We ran rev-vdW-DF2 on the band of the Si-N stretch of NH2 bonded to Hf and Si (one mode per cell) at the reacting site after the step N-H* + Hf(NEtMe)4 → N-Hf(NEtMe)3* + HNEtMe on SiO2(101) (α-cristobalite, 4.9 NH2/nm²) (1.6 nm² cell) (remark: one of several forms of this termination; the product may have lower forms) and found that its mean length of the stretching bonds is 1.768 Å.

We ran r²SCAN on a freestanding NW (wire axis ∥ [2-1-10], D = 0.66 nm) of Ni2Al3 in P-3m1 (10 atoms per repeat, as Al6Ni4) and found that its density of states at the Fermi level is 0.576 states/(eV atom).

When aqueous [In(C2H4NO2)3] (distorted octahedral, singlet, ligand bound by 3 amine N and 3 carboxyl O; ligand, in any protonation state: glycinate) is calculated with B3LYP-D4/C-PCM with no outer waters, the N-H bond length of the most positive H is 1.023 Å, the zero-point energy is 552.7 kJ/mol and the coordination number of In is 6.

When gaseous FeOF2 (name: difluorooxoiron) is calculated with binary-encounter-Bethe (BEB) theory on G0W0 levels//ωB97X-D3(BJ) (remark: not checked against measurements), the electron-impact ionization rate coefficient (Maxwellian electrons, kT = 2 eV) is 3.3e-17 m³/s, the electron-impact ionization rate coefficient (Maxwellian electrons, kT = 3 eV) is 4.6e-16 m³/s, the electron-impact ionization rate coefficient (Maxwellian electrons, kT = 5 eV) is 4.6e-15 m³/s and the electron-impact ionization rate coefficient (Maxwellian electrons, kT = 10 eV) is 3.3e-14 m³/s.

When a single Au adatom on hydroxylated monoclinic HfO2(-111), with 2.3 terminal OH and 2.3 bridging OH per nm² (unreacted with the surface) is calculated with rev-vdW-DF2 (remark: the same calculation in r2SCAN+rVV10 missed its lab check), the binding energy against the free atom (positive if bound) is 0.98 eV.

We ran HSE06 ΔSCF on r2SCAN+rVV10 geometries on a surface Ga atom (bonded to 3 N, and to O of the adsorbate; level with the adsorbate-free surface's top heavy atom; Ga-N 1.87 to 1.95 Å, Ga-adsorbate O 2.16 Å) beside intact adsorbed CO2 on pristine GaN(10-10) (coverage 1.01 per nm²) (remark: its lab check passed, but had no case like this; its calibration, in a metal, may not carry over) and found that its core-level Ga 2p3/2 binding energy (from the vacuum level of the adsorbate-free surface, calibrated to one measured line) is 1122.14 eV.

We ran GGA-PBEsol on monoclinic (P21/c) Hf0.5Zr0.5O2 with Al on 6.25% of the cation sites and H on 3.12% of the anion sites (stress-free, one quasi-random Hf15Zr15Al2O62H2 cell) and found that its mean static permittivity (at fixed strain) is 18.9, its lowest principal static permittivity (at fixed strain) is 15.7, its middle principal static permittivity (at fixed strain) is 19.4 and its highest principal static permittivity (at fixed strain) is 21.5.

When Cl solute at the Σ13 (31-40)/[0001] symmetrical tilt grain boundary of hcp Ru (one solute atom per 0.83 nm²) is calculated with r²SCAN (remark: not checked against measurements; the host has moments that may be an artifact), the free-surface segregation energy from a substitutional site in bulk Ru (negative if bound) (solute at its most stable site on either fracture surface) is -6.70 eV.